r²SCAN+U predicts that trigonal YCr(PO4)2 [P-3m1, no. 164] has an elastic constant (C11) of 238 GPa, an elastic constant (C12) of 96.8 GPa, an elastic constant (C13) of 80.2 GPa, an elastic constant (C33) of 203 GPa, an elastic constant (C44) of 65.6 GPa and an elastic constant (C14) of 36.6 GPa.
r²SCAN+rVV10 predicts that cubic Rb4CePa3S12 [Im-3m, no. 229] has a mean Bader basin volume (Rb) of 28.8 Å³, a mean Bader basin volume (Ce) of 18.1 Å³, a mean Bader basin volume (Pa) of 18.4 Å³ and a mean Bader basin volume (S) of 32.9 Å³.
r²SCAN gives tetragonal CdGaAlS4 [I-4, no. 82] an electrons per atom (filled shells, S 3p) of 4.8 and a band centre from the valence band top (filled shells, S 3p) of -1.82 eV.
r²SCAN gives RuRh2PtGa4 [R-3m] a states at the Fermi level per eV per atom of its element (Ru 4d) of 0.54, a states at the Fermi level per eV per atom of its element (Rh 4d) of 0.58, a states at the Fermi level per eV per atom of its element (Pt 5d) of 0.32, a states at the Fermi level per eV per atom of its element (Ga 4s) of 0.057 and a states at the Fermi level per eV per atom of its element (Ga 4p) of 0.16.